With derived from a search for surface states (r²SCAN), we obtain for Zn2Ge2AsP3 (space group C2) a bulk bandgap retention at the surface with a semilocal functional of 47 %.
With derived from a search for surface states (r²SCAN+rVV10), we obtain for cubic CdTe a bulk bandgap retention at the surface with a semilocal functional of 100 %.
With derived from a search for surface states (r²SCAN+rVV10), we obtain for orthorhombic Ba2Ge2Te5 (space group Pna21) (remark: may differ on a face or cut of like energy) a bulk bandgap retention at the surface with a semilocal functional of 76 %.
With derived from a search for surface states (r²SCAN), we obtain for cubic Ba2SrUO6 (space group Fm-3m) (remark: a learned potential puts a cut that couldn't be used 0.10 J/m² lower; the crystal distorts in a learned potential) a bulk bandgap retention at the surface with a semilocal functional of 68 %.
With derived from a search for surface states (r²SCAN), we obtain for tetragonal Cu2AlBTe4 (space group I-4) (remark: may differ on a face or cut of like energy) a bulk bandgap retention at the surface with a semilocal functional of 77 %.
With derived from a search for surface states (r²SCAN), we obtain for cubic pyrochlore Cd2Nb2O7 (remark: a learned potential puts a cut that couldn't be used 0.16 J/m² lower; the crystal distorts in a learned potential) a bulk bandgap retention at the surface with a semilocal functional of 69 %.
With derived from a search for surface states (r²SCAN), we obtain for scheelite-type BaWO4 (space group I41/a) a bulk bandgap retention at the surface with a semilocal functional of 98 %.
Calculations on orthorhombic Sr4In6O13 (space group Iba2) with derived from a search for surface states (r²SCAN) (remark: may differ on a face or cut of like energy) yield a bulk bandgap retention at the surface with a semilocal functional of 92 %.
Calculations on monoclinic CuCdGaS3 (space group Cc) with derived from a search for surface states (r²SCAN+rVV10) (remark: may differ on a face or cut of like energy) yield a bulk bandgap retention at the surface with a semilocal functional of 100 %.
Calculations on rhombohedral CaThN2 (space group R-3m) with derived from a search for surface states (r²SCAN) yield a bulk bandgap retention at the surface with a semilocal functional of 92 %.
With derived from a search for surface states (r²SCAN), we obtain for CdAl4Sb4S (space group R3m) (remark: may differ on a face or cut of like energy) a bulk bandgap retention at the surface with a semilocal functional of 100 %.
Calculations on cubic antiperovskite Mg3SbN with derived from a search for surface states (r²SCAN) (remark: may differ on a face or cut of like energy) yield a bulk bandgap retention at the surface with a semilocal functional of 99 %.
With derived from a search for surface states (r²SCAN), we obtain for Zn2GeO4 (space group Pnma) a bulk bandgap retention at the surface with a semilocal functional of 83 %.
Calculations on Ag3SnP7 (space group P21/m) with derived from a search for surface states (r²SCAN) yield a bulk bandgap retention at the surface with a semilocal functional of 78 %.
Calculations on brownmillerite-type Sr2In2O5 with derived from a search for surface states (r²SCAN) (remark: may differ on a face or cut of like energy) yield a bulk bandgap retention at the surface with a semilocal functional of 99 %.
Calculations on SrB2S4 (space group P21/c) with derived from a search for surface states (r²SCAN) yield a bulk bandgap retention at the surface with a semilocal functional of 100 %.
Calculations on monoclinic GaAl2Sb3 (space group Cc) with derived from a search for surface states (r²SCAN) (remark: may differ on a face or cut of like energy) yield a bulk bandgap retention at the surface with a semilocal functional of 68 %.
Calculations on Cu2ZnSiS4 (space group Pmn21) with derived from a search for surface states (r²SCAN) yield a bulk bandgap retention at the surface with a semilocal functional of 100 %.
With derived from a search for surface states (r²SCAN), we obtain for orthorhombic ScGaN2 (space group Pmc21) (remark: may differ on a face or cut of like energy) a bulk bandgap retention at the surface with a semilocal functional of 81 %.
Calculations on CuGaTeS (space group Cc) with derived from a search for surface states (r²SCAN) (remark: may differ on a face or cut of like energy) yield a bulk bandgap retention at the surface with a semilocal functional of 100 %.
Calculations on Be2Ge2AsP3 (space group C2) with derived from a search for surface states (r²SCAN+rVV10) (remark: may differ on a face or cut of like energy) yield a bulk bandgap retention at the surface with a semilocal functional of 55 %.
With derived from a search for surface states (r²SCAN), we obtain for tetragonal TiSn2O6 (space group P42/mnm) a bulk bandgap retention at the surface with a semilocal functional of 71 %.
Calculations on cubic MgCd3Se4 (space group P-43m) with derived from a search for surface states (r²SCAN+rVV10) yield a bulk bandgap retention at the surface with a semilocal functional of 95 %.
With derived from a search for surface states (r²SCAN), we obtain for tetragonal Cu2GaBSe4 (space group I-4) (remark: may differ on a face or cut of like energy) a bulk bandgap retention at the surface with a semilocal functional of 81 %.